Calculated properties

Task: estimate the r2SCAN meta-GGA result for Ba$_{2}$Hg$_{3}$Pd$_{7}$O$_{14}$ in No. 12.
Answer: width of hyperbolic range 0.16 eV and mean interband ε2 from 800 to 2500 nm 2.4

Q: What does r2SCAN meta-GGA give for SrZn$_{7}$Al$_{5}$ in No. 44?
A: The width of hyperbolic range is 0.00 eV and the mean interband ε2 from 800 to 2500 nm is 78.

Q: What does r2SCAN+rVV10 give for AuAsTe$_{4}$ in No. 12?
A: The width of hyperbolic range is 0.00 eV and the mean interband ε2 from 800 to 2500 nm is 78.

Task: estimate the r2SCAN meta-GGA result for NiAgSb4 in P21/c.
Answer: width of hyperbolic range 0.00 eV and mean interband ε2 from 800 to 2500 nm 53

Q: What does r2SCAN meta-GGA give for Ni2ZnGa in P4/mmm?
A: The width of hyperbolic range is 0.00 eV and the mean interband ε2 from 800 to 2500 nm is 13.

Task: estimate the r2SCAN meta-GGA result for Zr$_{4}$PtGa$_{3}$ in No. 25.
Answer: width of hyperbolic range 0.00 eV and mean interband ε2 from 800 to 2500 nm 42

Q: What does r2SCAN meta-GGA give for Sr2Pd3Sn4Bi in P-4m2?
A: The width of hyperbolic range is 0.00 eV and the mean interband ε2 from 800 to 2500 nm is 40.

Q: What does r2SCAN meta-GGA give for Ta$_{6}$MoCr in No. 139?
A: The width of hyperbolic range is 0.00 eV and the mean interband ε2 from 800 to 2500 nm is 28.

Q: What does r2SCAN meta-GGA give for Mg$_{5}$Ni$_{6}$Ge in No. 71?
A: The width of hyperbolic range is 0.00 eV and the mean interband ε2 from 800 to 2500 nm is 24.

Task: estimate the r2SCAN meta-GGA result for Ca$_{2}$Ni$_{4}$As$_{3}$P in No. 115.
Answer: width of hyperbolic range 0.00 eV and mean interband ε2 from 800 to 2500 nm 33

Q: What does r2SCAN meta-GGA give for Ga2Sn3 in R-3c?
A: The width of hyperbolic range is 0.00 eV and the mean interband ε2 from 800 to 2500 nm is 97.

Task: estimate the r2SCAN meta-GGA result for Zr$_{2}$Ag$_{3}$Al$_{2}$ in No. 65.
Answer: width of hyperbolic range 0.00 eV and mean interband ε2 from 800 to 2500 nm 37

Q: What does r2SCAN meta-GGA give for LaCu$_{2}$Sn$_{2}$ in No. 11?
A: The width of hyperbolic range is 0.00 eV and the mean interband ε2 from 800 to 2500 nm is 25.

Task: estimate the r2SCAN meta-GGA result for La$_{2}$Cu$_{3}$Ga in No. 44.
Answer: width of hyperbolic range 0.00 eV and mean interband ε2 from 800 to 2500 nm 49

Task: estimate the r2SCAN+rVV10 result for Y$_{5}$Br$_{8}$ in No. 12.
Answer: width of hyperbolic range 0.23 eV and mean interband ε2 from 800 to 2500 nm 2.3

Task: estimate the r2SCAN meta-GGA result for Y$_{2}$Rh$_{3}$GaSi$_{4}$ in No. 115.
Answer: width of hyperbolic range 0.00 eV and mean interband ε2 from 800 to 2500 nm 32

Q: What does r2SCAN meta-GGA give for LaCo$_{2}$Zn in No. 166?
A: The width of hyperbolic range is 0.00 eV and the mean interband ε2 from 800 to 2500 nm is 36.

Q: What does r2SCAN meta-GGA give for Cu6Si in R-3m?
A: The width of hyperbolic range is 0.00 eV and the mean interband ε2 from 800 to 2500 nm is 16.

Task: estimate the r2SCAN+rVV10 result for ScAgBi2 in P4/nmm.
Answer: width of hyperbolic range 0.00 eV and mean interband ε2 from 800 to 2500 nm 34

Q: What does r2SCAN meta-GGA give for YNiAs in P-6m2?
A: The width of hyperbolic range is 0.00 eV and the mean interband ε2 from 800 to 2500 nm is 12.

Task: estimate the r2SCAN meta-GGA result for Nb2RuPd in P4/mmm.
Answer: width of hyperbolic range 0.00 eV and mean interband ε2 from 800 to 2500 nm 35

Task: estimate the r2SCAN meta-GGA result for Ba2AuGa4Ge3 in P-4m2.
Answer: width of hyperbolic range 0.00 eV and mean interband ε2 from 800 to 2500 nm 34

Task: estimate the r2SCAN meta-GGA result for Ca2TiPt3Ge4 in P-4m2.
Answer: width of hyperbolic range 0.00 eV and mean interband ε2 from 800 to 2500 nm 30

Task: estimate the r2SCAN meta-GGA result for Y$_{2}$NiPtAl$_{4}$ in No. 38.
Answer: width of hyperbolic range 0.00 eV and mean interband ε2 from 800 to 2500 nm 23

Q: What does r2SCAN meta-GGA give for Y$_{2}$PdGa in No. 123?
A: The width of hyperbolic range is 0.00 eV and the mean interband ε2 from 800 to 2500 nm is 35.

Q: What does r2SCAN meta-GGA give for Y$_{4}$RuPd$_{3}$ in No. 123?
A: The width of hyperbolic range is 0.00 eV and the mean interband ε2 from 800 to 2500 nm is 30.

Task: estimate the r2SCAN meta-GGA result for LaNi$_{9}$Si$_{4}$ in No. 140.
Answer: width of hyperbolic range 0.00 eV and mean interband ε2 from 800 to 2500 nm 45

Task: estimate the r2SCAN+rVV10 result for Ca2SnBi4 in I4/mmm.
Answer: width of hyperbolic range 0.00 eV and mean interband ε2 from 800 to 2500 nm 37

Q: What does r2SCAN meta-GGA give for AgZn$_{15}$ in No. 187?
A: The width of hyperbolic range is 0.00 eV and the mean interband ε2 from 800 to 2500 nm is 37.

Task: estimate the r2SCAN meta-GGA result for PtAg2Zn3 in Cmmm.
Answer: width of hyperbolic range 0.00 eV and mean interband ε2 from 800 to 2500 nm 29

Task: estimate the r2SCAN+rVV10 result for trinickel tetraselenide (Ni$_{3}$Se$_{4}$) in No. 166.
Answer: width of hyperbolic range 0.00 eV and mean interband ε2 from 800 to 2500 nm 48

Q: What does r2SCAN meta-GGA give for LaCuIn$_{6}$ in No. 123?
A: The width of hyperbolic range is 0.00 eV and the mean interband ε2 from 800 to 2500 nm is 45.